According to PET-OMat-S (machine-learned potential), HfCrTaN3 [P3m1] has a K0 of 264 GPa.
When Ag (Fm-3m) is measured, the bulk modulus is 100 GPa (fcc). At the WC level, Ag shows a K0 of 122 GPa.
At the GGA-PBE level, ordered Ga0.5Al0.5P [Pmn2_1] shows a K0 of 80 GPa.
At the GGA-PBEsol level, Sn3SSe2 [Immm] shows a K0 of 57 GPa.
At the PET-OMAD-S (machine-learned potential) level, CsW2N6 [Fd-3m] shows a K0 of 86 GPa.
At the PET-OMat-S (machine-learned potential) level, Ni2VSi [Pmm2] shows a K0 of 195 GPa.
According to MEAM (force field), MnCo3Ni [R3m] has a K0 of 187 GPa.
According to MACE-MPA-0 (machine-learned potential), Nb2RuPt [P4/mmm] has a K0 of 197 GPa.
According to PBE+D3, ordered MgS0.5Se0.5 [R3m] has a K0 of 53 GPa.
According to PBE+D3(BJ), Janus SnSSe has a K0 of 35 GPa.
According to PET-OMat-S (machine-learned potential), Pb3Si4Ge7 [Cm] has a K0 of 50 GPa.
At the GFN1-xTB (tight binding) level, PbRu3O8 [Cmmm] shows a K0 of 84 GPa.